Simulation summary

| compound | case | functional | remark | result |
|---|---|---|---|---|
| hydroxylated wurtzite ZnO(0001) with 5.6 bridging OH/nm² | reaction O-H* + ZnEt2 → O-ZnEt* + C2H6 (first ligand exchange), in-plane supercell area 1.08 nm² | ωB97M-V//r2SCAN+rVV10 | not checked against measurements; the polar slab has an unscreened field | adsorption energy before reaction, E(adsorbed) − E(separated) -1.34 eV; ΔE$_{rxn}$ from the separated reactants to the separated products, at the most favourable site found -1.39 eV; ΔE$_{rxn}$ from the separated reactants to the adsorbed products, prior to desorption -1.80 eV |
| gas-phase ion-pair formation e⁻ + HNEtMe → NHEt⁺ (rearranged) + CH3⁻ + e⁻ | parent molecule: ethylmethylamine | ωB97M-V//ωB97X-D3(BJ) | not checked against measurements | thermochemical threshold at 0 K 8.66 eV |